First-principles data

compound & space group & method & unscreened Drude plasma energy [eV] & lowest unscreened intraband plasma energy over electric-field directions [eV] & first (lowest) plasmon energy [eV] & −Re(ε)/Im(ε) at a wavelength of 633 nm & opaque-surface solar absorptance α$_{sol}$ [%] & fraction of daylight transmitted by a 10-nm-thick film [%] \\
\hline
Ba2Ag15Ga2 & R-3m & r²SCAN & 4.01 & 3.63 & 7.54 & 1.3 & 25 & 38 \\